Computed values

r2SCAN meta-GGA run on Pd at the Σ13 symmetric tilt grain boundary of fcc Cu with boundary plane (320) and tilt axis [001], 0.69 nm² per solute atom (remark: not checked against measurements) finished: free surface segregation energy E_seg (bulk Cu substitutional reference, as-cleaved solute site, exothermic negative) = -0.08 eV